Simulation summary

| Crystal | Symmetry | System | Theory | Remark | Result |
|---|---|---|---|---|---|
| In₀.₅Ga₀.₅As(110)–Al₂O₃ interface structure | - | model's 3 Al atoms bonded to four O and one As in the amorphous Al2O3 in a stack | PBEsol on HSE06 geometries | atoms' shifts narrowly missed their lab check; one small model of the interface; the alloy is an ordered stand-in; the frozen core made Al's shifts 12% off in test molecules | average initial-state Al 2p core-level shift relative to the mean binding energy inside the amorphous Al₂O₃ 0.18 eV; lowest initial-state shift ΔE_B of the Al 2p level relative to its mean in the interior of the amorphous Al₂O₃ 0.06 eV; maximum initial-state Al 2p core-level shift relative to the mean line inside the amorphous Al₂O₃ 0.40 eV |
| V2AlC | P63/mmc | H trapped at a vacancy of Al, H next to 3 V, including the vacancy's formation, H taken from H2 gas, removed Al referred to the pure element | r2SCAN meta-GGA | not checked against measurements | solution energy without ZPE correction 2.22 eV; zero-point-corrected energy of solution ΔE_sol 2.29 eV |
| Ta6/Cu(100) | - | lowest form found, unreacted with the surface | RPBE | the same calculation in r2SCAN+rVV10 missed its lab check; a larger cell may hold a lower, longer shape; rests on an intact structure that is metastable against reacting with the surface | average adatom–adatom binding energy per atom of the cluster, isolated-adatom reference (positive = attractive) 1.98 eV; energy cost of splitting off one atom as an isolated adatom 1.98 eV; formation energy per metal atom (reference: bulk metal) 1.68 eV; E_b = (E_slab + n E_atom − E_cluster/slab)/n 5.79 eV; binding energy relative to separate adsorbed clusters of 4 and 2 atoms (positive if bound) 2.14 eV; binding energy relative to separate adsorbed clusters of 3 and 3 atoms (positive if bound) 2.41 eV |
| GaN (gallium nitride) | - | B substitutional on Ga, neutral, 1e20 defects/cm³, averaged over directions | r2SCAN + T-matrix and Boltzmann transport | this method missed its lab check | k_L (T = 300 K, boundary scattering length 20 nm) 17.2 W m⁻¹ K⁻¹; k_L (T = 300 K, boundary scattering length 100 nm) 40.7 W m⁻¹ K⁻¹; k_L (T = 300 K, boundary scattering length 1000 nm) 86.4 W m⁻¹ K⁻¹ |